Simulation summary

- wurtzite AlN (P63mc), Ta on Al's site, charge -1, spin 3/2, about Cs symmetry, nucleus: N with 4 Al at 1.85 to 1.91 Å, 3.53 Å from the atom with the most spin: PBEsol on HSE06 geometries (remark: sensitive to the k-mesh) a_iso(¹⁴N) 12.6 MHz, ¹⁴N anisotropic hyperfine constant b (A∥ = a + 2b) 0.80 MHz, ¹⁴N NQCC -0.18 MHz, Voronoi spin population of the atom 0.073 electrons